Compound & Case & Functional & Integrated spin magnetization in the atom's Voronoi volume [electrons] \\
\hline
Si & complex of Sn on a lattice site and In on a lattice site, charge 0, spin 1/2, about C3v symmetry, nucleus: Si with 4 Si at 2.34 to 2.36 Å, 7.87 Å from the atom with the most spin, mean of 3 alike & DD-PBE0 on HSE06 geometries & 0.013 \\